compound; symmetry; case; functional; atomic volume [A^3/atom]
vanadium tin selenide VSnSe₄; P2/m; ε_[010] = -1.5%, uniaxial; rVV10; 24.1
CGe₃Si₃Sn; Pmm2; (001) biaxial strain, ε = -1.2%; r2SCAN meta-GGA; 19.1
zinc germanide Zn₅Ge; R32; -; DFT (PBE); 17.1
lanthanum titanium aluminum oxide La₃TiAl₂O₉; Cmmm; (001) biaxial strain, ε = +1.6%; DFT (PBEsol); 11.4